Computed values

r²SCAN+U gives rhombohedral Ni₂MnGeO₆ (R3, #146) a cV(298 K) of 0.534 J/g·K.
r²SCAN+rVV10 gives LaBiS3 (P21/m) a cV(298 K) of 0.265 J/g·K.
r²SCAN+U predicts that orthorhombic LiLa₄NiO₈ (Cmmm, #65) has a cV(298 K) of 0.383 J/g·K.
r²SCAN+rVV10 predicts that tetragonal ZnGaAlTe₄ (I4̄, #82) has a cV(298 K) of 0.246 J/g·K.
r2SCAN meta-GGA gives tetragonal Ta₂Co₂AlSb (I4̄2d, #122) a cV(298 K) of 0.216 J/g·K.
r²SCAN+rVV10 gives monoclinic LaAlTe₂ (Pm, #6) a cV(298 K) of 0.227 J/g·K.
r2SCAN meta-GGA gives Nowotny–Juza lithium zinc phosphide a cV(298 K) of 0.628 J/g·K.
r2SCAN meta-GGA gives Ca4Si2O7F2 (P21/c) a cV(298 K) of 0.756 J/g·K.
r²SCAN+U gives trigonal MgZnCoF₆ (P3̄1c, #163) a cV(298 K) of 0.721 J/g·K.
r2SCAN meta-GGA gives Na3SnSi3O9F (C2/m) a cV(298 K) of 0.680 J/g·K.
r²SCAN+U gives magnesiochromite (magnesium chromite) a cV(298 K) of 0.641 J/g·K.
r²SCAN+rVV10 predicts that CdBeTe2 (Cm) has a cV(298 K) of 0.242 J/g·K.
r2SCAN meta-GGA gives K2Mg(SO4)2·6H2O (P21/c) a cV(298 K) of 1.02 J/g·K.
r2SCAN meta-GGA predicts that Ca3SbN (Pm-3m) has a cV(298 K) of 0.442 J/g·K.
r²SCAN+rVV10 predicts that chalcopyrite silver gallium selenide has a cV(298 K) of 0.283 J/g·K.
r²SCAN+rVV10 predicts that monoclinic Ba₂SrCaTe₄ (P2/m, #10) has a cV(298 K) of 0.214 J/g·K.
r2SCAN meta-GGA gives AlIrF6 (R-3) a cV(298 K) of 0.461 J/g·K.
r²SCAN+U predicts that FeIn(BO3)2 (R-3) has a cV(298 K) of 0.542 J/g·K.
r²SCAN+rVV10 predicts that triclinic CuGaBrCl₃ (P1, #1) has a cV(298 K) of 0.438 J/g·K.
r2SCAN meta-GGA predicts that monoclinic Na₂CuF₄ (P2₁/c, #14) has a cV(298 K) of 0.825 J/g·K.
r²SCAN+rVV10 gives CsNdS2 (R-3m) a cV(298 K) of 0.278 J/g·K.
r2SCAN meta-GGA predicts that orthorhombic yttrium oxytelluride (Fddd, #70) has a cV(298 K) of 0.322 J/g·K.
r²SCAN+rVV10 predicts that Ca3Sb2 (P-3m1) has a cV(298 K) of 0.330 J/g·K.
r²SCAN+rVV10 gives cubic Ca₆ZrSe₈ (Fm3̄m, #225) a cV(298 K) of 0.369 J/g·K.
r2SCAN meta-GGA predicts that orthorhombic SrAcAl₃O₇ (Cmm2, #35) has a cV(298 K) of 0.422 J/g·K.
r2SCAN meta-GGA gives monoclinic Cu₂SiS₃ a cV(298 K) of 0.518 J/g·K.
r²SCAN+rVV10 predicts that defect chalcopyrite CdAl₂Te₄ has a cV(298 K) of 0.242 J/g·K.
r2SCAN meta-GGA predicts that α-hafnium oxide phosphate has a cV(298 K) of 0.380 J/g·K.
r2SCAN meta-GGA predicts that Mg3Al2N4 (C2/c) has a cV(298 K) of 0.848 J/g·K.
r²SCAN+rVV10 predicts that orthorhombic RbSrCl₃ (Pnma, #62) has a cV(298 K) of 0.432 J/g·K.
r2SCAN meta-GGA gives RbCuGaF6 (C2) a cV(298 K) of 0.576 J/g·K.
r2SCAN meta-GGA gives RbAuF6 (R-3) a cV(298 K) of 0.419 J/g·K.